First-principles data

Task: estimate the r²SCAN result for AlIn4P2Sb3 (space group C2).
Answer: directional harmonic mean hole mass ⟨1/mh*⟩⁻¹ 0.114 mₑ

Task: estimate the r²SCAN result for InZnY2(110) (space group Fm-3m) (12.8 Å thick film).
Answer: nearest-neighbor distance averaged over all atoms 3.135 Å, film thickness (nucleus to nucleus) 10.64 Å and smallest interatomic separation 3.065 Å

Task: estimate the PET-OMat-S (machine-learned potential) result for S substituting for Te (site 1 of 2) in Y8BTe4Se3 (space group R-3m) (1 in 8).
Answer: substitution energy -0.05 eV

Q: What does r²SCAN give for the (110) surface of Pt5Ni4Cu (space group P4/mmm) (3.8 Å film)?
A: The nearest-neighbor distance averaged over all atoms is 2.522 Å, the film thickness (nucleus to nucleus) is 1.900 Å and the smallest interatomic separation is 2.502 Å.